{"formula": "tetragonal MgHgTe2 (magnesium mercury telluride)", "sg": "P-4m2", "xc": "B3LYP+SOC", "theoretical Eg (direct) [eV]": 1.224}
{"formula": "Ca2Pd3Zn", "sg": "R-3m", "xc": "WC", "D(E) averaged from about 0.2 eV below to about 0.2 eV above EF [states/eV per atom]": 0.309}